First-principles data

Compound & Space group & System & Method & Summed spin population Σρ(O) [electrons] & Summed spin population Σρ(P) [electrons] & Summed spin population Σρ(Si) [electrons] \\
\hline
alpha-quartz SiO$_{2}$ & P3$_{2}$21 & P$_{O}$, q = 0, S = 1/2, approximately C1 symmetry & PBEsol on HSE06 geometries & 0.20 & 0.75 & 0.05 \\